Q: What does r²SCAN with HSE06's shift give for a-Ge9Se80S11 (remark: a learned potential made the glass; this method failed a lab check: Tauc gap, between like materials)?
A: The calculated Tauc gap energy E_T is 1.643 eV.

Q: What does r²SCAN with HSE06's shift give for a-Al0.38B0.37Si0.25O0.953N0.448 (remark: a learned potential made the glass)?
A: The calculated Tauc gap energy E_T is 5.520 eV and the refractive index n at λ = 633 nm is 1.693.

Q: What does r²SCAN with HSE06's shift give for a-Si0.87Zr0.13O0.918N0.721 (remark: a learned potential made the glass)?
A: The calculated Tauc gap energy E_T is 3.804 eV and the refractive index n at λ = 633 nm is 1.830.

Q: What does r²SCAN with HSE06's shift give for amorphous 88.3GeO2–11.7Bi2O3 (mol%) (remark: a learned potential made the glass)?
A: The calculated Tauc gap energy E_T is 4.551 eV and the refractive index n at λ = 633 nm is 1.807.

Q: What does r²SCAN with HSE06's shift give for amorphous Si71Al15B14 oxide (remark: a learned potential made the glass)?
A: The calculated Tauc gap energy E_T is 7.149 eV and the refractive index n at λ = 633 nm is 1.466.

Task: estimate the r²SCAN with HSE06's shift result for amorphous Bi35Al19Te46 oxide (remark: a learned potential made the glass).
Answer: calculated Tauc gap energy E_T 3.621 eV and refractive index n at λ = 633 nm 2.155

Q: What does r²SCAN with HSE06's shift give for amorphous 72.6SiO2–11.5Al2O3–11.5B2O3–4.5P2O5 (mol%) (remark: a learned potential made the glass)?
A: The calculated Tauc gap energy E_T is 7.452 eV and the refractive index n at λ = 633 nm is 1.474.

Task: estimate the r²SCAN with HSE06's shift result for amorphous Si79Y21 oxide (remark: a learned potential made the glass).
Answer: calculated Tauc gap energy E_T 6.784 eV and refractive index n at λ = 633 nm 1.576

Task: estimate the r²SCAN with HSE06's shift result for amorphous 48.7Al2O3–25.2B2O3–26.1CaO (mol%) (remark: a learned potential made the glass).
Answer: calculated Tauc gap energy E_T 6.166 eV and refractive index n at λ = 633 nm 1.620

Task: estimate the r²SCAN with HSE06's shift result for a-Si0.71B0.13Al0.08Sr0.08O0.526N0.859 (remark: a learned potential made the glass).
Answer: calculated Tauc gap energy E_T 4.670 eV and refractive index n at λ = 633 nm 1.836

Task: estimate the r²SCAN with HSE06's shift result for a-Ge29Sb20Te51 (remark: a learned potential made the glass; this method failed a lab check: Tauc gap, between like materials).
Answer: calculated Tauc gap energy E_T 0.551 eV

Q: What does r²SCAN with HSE06's shift give for a-Sb40Se37Te23 (remark: a learned potential made the glass; this method failed a lab check: Tauc gap, between like materials)?
A: The calculated Tauc gap energy E_T is 1.036 eV.

Task: estimate the r²SCAN with HSE06's shift result for amorphous 32.3Ta2O5–42.1ZrO2–18Y2O3–7.5HfO2 (mol%) (remark: a learned potential made the glass).
Answer: calculated Tauc gap energy E_T 4.968 eV and refractive index n at λ = 633 nm 2.091

Q: What does r²SCAN with HSE06's shift give for amorphous 87.7HfO2–7Sc2O3–5.3MgO (mol%) (remark: a learned potential made the glass)?
A: The calculated Tauc gap energy E_T is 5.551 eV and the refractive index n at λ = 633 nm is 2.078.

Task: estimate the r²SCAN with HSE06's shift result for a-Sb15Si14Se71 (remark: a learned potential made the glass; this method failed a lab check: Tauc gap, between like materials).
Answer: calculated Tauc gap energy E_T 1.693 eV

Task: estimate the r²SCAN with HSE06's shift result for amorphous 64.3ZrO2–19Y2O3–16.7HfO2 (mol%) (remark: a learned potential made the glass).
Answer: calculated Tauc gap energy E_T 5.081 eV and refractive index n at λ = 633 nm 2.124

Task: estimate the r²SCAN with HSE06's shift result for amorphous 62.8SiO2–16.3B2O3–20.9CaO (mol%) (remark: a learned potential made the glass).
Answer: calculated Tauc gap energy E_T 7.146 eV and refractive index n at λ = 633 nm 1.534

Task: estimate the r²SCAN with HSE06's shift result for amorphous 83HfO2–17Y2O3 (mol%) (remark: a learned potential made the glass).
Answer: calculated Tauc gap energy E_T 5.371 eV and refractive index n at λ = 633 nm 2.074

Q: What does r²SCAN with HSE06's shift give for a-Ag5Se95 (remark: a learned potential made the glass; this method failed a lab check: Tauc gap, between like materials)?
A: The calculated Tauc gap energy E_T is 1.087 eV.

Q: What does r²SCAN with HSE06's shift give for a-Ge21Sn12Se67 (remark: a learned potential made the glass; this method failed a lab check: Tauc gap, between like materials)?
A: The calculated Tauc gap energy E_T is 1.355 eV.

Task: estimate the r²SCAN with HSE06's shift result for amorphous 28.9Al2O3–51.9SiO2–19.3K2O (mol%) (remark: a learned potential made the glass).
Answer: calculated Tauc gap energy E_T 5.886 eV and refractive index n at λ = 633 nm 1.502

Q: What does r²SCAN with HSE06's shift give for amorphous Ta61Si39 oxide (remark: a learned potential made the glass)?
A: The calculated Tauc gap energy E_T is 4.934 eV and the refractive index n at λ = 633 nm is 1.840.

Q: What does r²SCAN with HSE06's shift give for amorphous 43.9Al2O3–30.2SiO2–25.9TiO2 (mol%) (remark: a learned potential made the glass)?
A: The calculated Tauc gap energy E_T is 4.381 eV and the refractive index n at λ = 633 nm is 1.751.

Q: What does r²SCAN with HSE06's shift give for a-Ge22In9Te69 (remark: a learned potential made the glass; this method failed a lab check: Tauc gap, between like materials)?
A: The calculated Tauc gap energy E_T is 0.644 eV.